Within r²SCAN+rVV10, the reaction O-H* + SiMe2Cl2 → O-SiMe2Cl* + HCl (SiMe2Cl2 = dichlorodimethylsilane) on OH-terminated amorphous SiO2 (4.1 OH nm⁻²) (1.45 nm² cell) (remark: one patch of a glass that a learned potential made; the reference surface relaxed to a lower form; the slab has a lower form) is found to have a Bader charge of the reacting O atom at the transition state of -1.54 e, a Bader charge of the reacting H atom at the transition state of 0.67 e, a Bader charge of the reacting Si atom at the transition state of 2.94 e and a Bader charge of the reacting Cl atom at the transition state of -0.77 e.